- zinc hafnium nitride ZnHf6N3 in P21/m: r²SCAN formation energy -1.20 eV per atom
- Am2Cs2KO14Si4 in Cmmm: r²SCAN site moments (Am) 4.23 μB
- potassium sodium bismuth bromide K2NaBiBr6 in P21/c: r2SCAN+rVV10 shifted to the HSE06 gap refractive index at 589 nm (at 13° from a) 2.01, refractive index at 589 nm (at 21° from c) 2.01, refractive index at 589 nm (along b) 2.02
- barium gallium antimonide BaGaSb3 in Cc: r2SCAN+rVV10 elastic constant (C44) 6.6 GPa, elastic constant (C55) 12.2 GPa, elastic constant (C66) 25.4 GPa, elastic constant (C15) -1.9 GPa, elastic constant (C25) -2.2 GPa, elastic constant (C35) 1.4 GPa